First-principles data

| formula | system | functional | remark | Fermi level position above the GaN VBM where the stable charge state changes between +1 and -1 [eV] |
|---|---|---|---|---|
| O vacancy plus F close to the interface between SiO2 and a polar face of GaN | amorphous SiO2 on GaN(0001) (Ga face), interface no. 1, 1.2 Å from the interface into the SiO2 | TASK | one site in one model; includes a wider rearrangement of the stack; the same calculation in HSE06 missed its lab check | 2.42 |